Computed values

| crystal | symmetry | method | electronic density of states at the Fermi level N(EF) [per eV per atom] |
|---|---|---|---|
| CuY2 | Pnma, #62 | DFT (r2SCAN) | 0.801 |
| PdBaH3 | Pm-3m, #221 | DFT (r2SCAN) | 0.148 |
| Th2SbO3 | I4/mmm, #139 | DFT (r2SCAN) | 0.08 |
| Ti2In12N | P-3m1 | r2SCAN+rVV10 | 0.49 |
| RuLu2CF2 | Immm, #71 | r2SCAN+rVV10 | 0.205 |
| NiAs-type chromium(II) selenide | P6_3/mmc, #194 | r2SCAN+rVV10 | 0.307 |
| Ca2BN2 | I4/mmm, #139 | DFT (r2SCAN) | 0.214 |